DFT results

DFT (r2SCAN) gives Br3RbSr (R-3c) a magnetic moment of 0.0 Bohr magnetons per atom. DFT (r2SCAN) predicts that La2MnTiO6 (P21/c) has a magnetic moment of 0.0 Bohr magnetons per atom. DFT (r2SCAN) gives Cu2Li4NiO5 (Pmmm) a magnetic moment of 0.0 Bohr magnetons per atom. optB86b-vdW predicts that Ho2O3 (R-3c) (remark: 4f moments left out) has a magnetic moment of 0.0 Bohr magnetons per atom.